Calculated properties

## Mg8IrBi2 [C2/m]
r2SCAN meta-GGA results
PDOS(EF) of iridium 5d orbitals per eV per atom of Ir: 0.41
PDOS(EF) of bismuth 6s orbitals per eV per atom of Bi: 0.023
PDOS(EF) of bismuth 6p orbitals per eV per atom of Bi: 0.11